DFT results

| Compound | Symmetry | Method | Remark | Result |
|---|---|---|---|---|
| ordered AlAs$_{0.25}$P$_{0.75}$ | P-43m | PBEsol+D3(BJ) | - | hole effective mass (harmonic mean over directions) 0.322 m_0; Voigt–Reuss–Hill shear modulus 44.11 GPa; polycrystalline Young's modulus (Hill) 113.3 GPa; ω$_{max}$(Γ) of the simulation cell 436.8 cm⁻¹; AlP–AlAs mixing energy (F-43m endmembers as reference) 4.796 meV per atom; ν (Hill average) 0.284 |
| MgCd$_4$SSe$_4$ | Imm2 | DFT-PBEsol | - | hole effective mass (harmonic mean over directions) 0.238 m_0; Voigt–Reuss–Hill shear modulus 15.57 GPa; polycrystalline Young's modulus (Hill) 42.56 GPa |
| ordered CoBr$_{2.5}$Cl$_{0.5}$ | Amm2 | rev-vdW-DF2 | doubtful | hole effective mass (harmonic mean over directions) 3.339 m_0 |
| CsRbSnI2Br4 | I-4m2 | DFT-PBEsol | doubtful | hole effective mass (harmonic mean over directions) 0.878 m_0 |